First-principles data

According to GW (G₀W₀@r²SCAN), the niobium fluoride NbF4 in #139 has a calculated Eg of 3.2 eV.
At the r²SCAN+U level, the rubidium cerium chloride RbCe2Cl6 in #15 shows a me*[001] of 12 m_e.
According to DFT (r2SCAN), YAu7Al5 intermetallic in #44 has an imaginary part of the dielectric constant due to interband transitions at 3 eV of 12 and an imaginary part of the dielectric constant due to interband transitions at 5 eV of 5.9.
At the r²SCAN+rVV10 level, CuIn5Se8 in C2 shows a main component Vzz of the EFG tensor at Cu of -0.55 ×10²¹ V/m², an asymmetry parameter of the electric field gradient at Cu of 0.82, a magnitude of the Cu quadrupole coupling constant of 2.90 MHz and a highest Cu NQR frequency of 1.61 MHz.
According to DFT (r2SCAN), Nb5Ag in Cmmm has a L* value of 84, an a* coordinate in CIELAB color space of 0.00, a CIELAB b* of 6 and a C* (CIELAB color) of 6.
According to DFT (r2SCAN), the copper antimonide Cu5Sb2 in #72 has a L* value of 82, an a* coordinate in CIELAB color space of -2, a CIELAB b* of -3 and a C* (CIELAB color) of 3.
At the r²SCAN+U level, the cesium nickel fluoride Cs7Ni4F15 in #14 shows a calculated Eg of 5.1 eV.
At the r²SCAN+rVV10 level, SnSb in Cmcm shows a ρλ product along the least favorable axis of 66.9 ×10⁻¹⁶ Ω m².
According to DFT (r2SCAN), Sr3YPt8 in R3m has a main component Vzz of the EFG tensor at Y of 0.16 ×10²¹ V/m² and an asymmetry parameter of the electric field gradient at Y of 0.00.
According to r²SCAN+rVV10, Ba3Pd6Sb2As in #164 has a volume of 26 Å³/atom.
At the r²SCAN shifted to the HSE06 gap level, AgMgPO4 in #2 shows a photon energy hν at the 1 per micron onset of direct absorption of 4.89 eV, a calculated E_onset − Eg of 1.30 eV, a photon energy hν at the 10 per micron onset of direct absorption of 6.19 eV, an α at 589 nm (direct transitions only) of 0.00 per μm and an ideal solar cell efficiency for a 0.5 μm thick absorber with direct absorption only of 0.0 %.
At the DFT (r2SCAN) level, Sc2IrSn intermetallic in #123 shows an unscreened Drude plasma frequency ħω_p of 3.99 eV, a minimum Drude plasma frequency over polarization directions of 3.68 eV, an energy of the lowest-lying plasmon of 13.37 eV, an absorptance averaged over the solar spectrum in the opaque limit of 45 %, a luminous transmittance of a 10 nm thick film of 21 % and a spectral width of the indefinite-permittivity range of 0.00 eV.